Computed values

| crystal | symmetry | system | functional | remark | result |
|---|---|---|---|---|---|
| Ba2SrLu4O9 | R32 | - | DFT (PBEsol) | - | average volume per atom 15.7 A^3/atom |
| (101̄0) Nb₂CuZn₃ surface | P6₃/mmc, #194 | 13.0 Å thick film | BEEF-vdW | doubtful: it includes the strain energy of another functional's geometry | surface energy per unit area 1.78 J/m² |